Calculated properties

| formula | case | theory | remark | result |
|---|---|---|---|---|
| chlorine interstitial (Cl_i) in amorphous In-Zn oxide with In:Zn = 1:1 | at a site where it rests at charge -1 as a chloride ion, with Cl bonded to Zn at 2.33 Å, Zn at 2.61 Å, Zn at 2.72 Å, Fermi level at the conduction band minimum, against ½Cl2 | HISS | a learned potential made the glass; not checked against measurements; one site in one model | formation energy (charge -1) -0.87 eV |
| interstitial H2O (molecular or as 2 OH) in a-In-Ga-Zn-O with In:Ga:Zn = 1:3:6 | at a site beside a void where it rests at charge 0 as two hydroxyls, with O bonded to Ga at 1.86 Å, Ga at 1.90 Å, and O bonded to Zn at 1.97 Å, Zn at 2.04 Å, Zn at 2.07 Å, Fermi level at the conduction band minimum, against water vapour | DD-PBE0 | a learned potential made the glass; not checked against measurements, and a related check on crystals missed; without dispersion; one site in one model | formation energy (charge 0) -1.55 eV |